Calculated properties

crystal; space group; system; method; result
ZrSc3; C2/m, no. 12; Ti replacing Sc (Ti_Sc) (site 1 of 3), 1 in 24; r²SCAN; "lattice parameter a 6.502 Å; b lattice parameter 6.502 Å; unit-cell parameter c 9.607 Å; average bond length at the dopant site (12 nearest neighbors) 3.164 Å; atomic volume change ΔΩ/Ω0 -1.118 %"
MoTiSi4; C2/m, no. 12; -; GGA-PBEsol; electronic density of states near the Fermi level (within about 0.4 eV) 0.488 states/eV per atom